Simulation summary

When the (100) surface of Ti3Pt3Ge2Si (I-4m2) (6.3 Å film) is calculated with PBE, the mean distance to the nearest neighbour is 2.515 Å, the distance between the film's outermost nuclei is 4.557 Å and the shortest distance between two atoms is 2.430 Å.

We ran PBE on the (110) L10 AuAg surface (4.1 Å film) and found that its mean distance to the nearest neighbour is 2.885 Å and its distance between the film's outermost nuclei is 2.067 Å.

When the (110) bcc Ta surface (4.7 Å film) is calculated with PBE, the mean distance to the nearest neighbour is 2.716 Å, the distance between the film's outermost nuclei is 2.150 Å and the shortest distance between two atoms is 2.716 Å.

We ran PBEsol on a film with its surfaces parallel to the (0001) planes of W₂Mo₅ (about 13 Å thick ({111} on the underlying cubic axes), with Ta for the outermost Mo) and found that its mean distance to the nearest neighbour is 2.629 Å, its height between the outermost atoms is 11.46 Å and its distance from a replaced site to the nearest atom of the rest of the film is 2.602 Å.

When the (001) ε-FeSi surface (P2₁3, #198) (4.4 Å film) is calculated with PBEsol (remark: doubtful), the mean distance to the nearest neighbour is 2.295 Å, the distance between the film's outermost nuclei is 2.911 Å and the shortest distance between two atoms is 2.280 Å.

When the (001) MgSnO₃ surface (C2/m, #12) (6.0 Å film) is calculated with PBEsol, the mean distance to the nearest neighbour is 1.978 Å, the distance between the film's outermost nuclei is 4.575 Å and the shortest distance between two atoms is 1.920 Å.

We ran PBE on the (11-20) Hg₅SSe₂Te₂ surface (R3m, #160) (9.0 Å film) and found that its mean distance to the nearest neighbour is 2.639 Å, its distance between the film's outermost nuclei is 7.752 Å and its shortest distance between two atoms is 2.495 Å.

We ran LDA on a 2D slab of MnP₂SnSe₅S and found that its mean distance to the nearest neighbour is 2.272 Å, its height between the outermost atoms is 3.459 Å, its lattice constant a is 6.423 Å, its lattice constant b is 6.440 Å, its mean distance from S to its nearest neighbour is 2.040 Å and its mean distance from Se to its nearest neighbour is 2.210 Å.

We ran PBEsol on the (100) CoNiB₂ surface (C2/m, #12) (7.2 Å film) and found that its mean distance to the nearest neighbour is 1.937 Å, its distance between the film's outermost nuclei is 5.567 Å and its shortest distance between two atoms is 1.808 Å.

When the (11-20) δ′-NbN surface (P6₃/mmc, #194) (7.5 Å film) is calculated with PBE, the mean distance to the nearest neighbour is 2.109 Å, the distance between the film's outermost nuclei is 5.924 Å and the shortest distance between two atoms is 2.022 Å.

We ran PBE+D3(BJ) on a sheet of InTaS2Se2 (Pm) (2 layers) and found that its mean distance to the nearest neighbour is 2.522 Å, its height between the outermost atoms is 8.968 Å and its mean spacing of the layers is 5.867 Å.

When the (11-20) beta-KBiS₂ surface (6.2 Å film) is calculated with r2SCAN, the mean distance to the nearest neighbour is 2.861 Å, the distance between the film's outermost nuclei is 4.541 Å and the shortest distance between two atoms is 2.701 Å.

We ran PBE on the (11-20) GaAl₂SbAs₂ surface (P3m1, #156) (4.2 Å film) and found that its mean distance to the nearest neighbour is 2.467 Å, its distance between the film's outermost nuclei is 2.992 Å and its shortest distance between two atoms is 2.422 Å.

When the (100) MnFe₆ surface (C2/m, #12) (4.4 Å film) is calculated with PBE, the mean distance to the nearest neighbour is 2.420 Å, the distance between the film's outermost nuclei is 3.661 Å and the shortest distance between two atoms is 2.376 Å.

We ran PBEsol on the (11-20) CdZn₂SSe₂ surface (P3m1, #156) (8.1 Å film) and found that its mean distance to the nearest neighbour is 2.369 Å, its distance between the film's outermost nuclei is 6.543 Å and its shortest distance between two atoms is 2.252 Å.

We ran PBE on the (010) surface of ScInN2 (C2/m) (4.9 Å film) and found that its mean distance to the nearest neighbour is 2.199 Å, its distance between the film's outermost nuclei is 3.404 Å and its shortest distance between two atoms is 2.048 Å.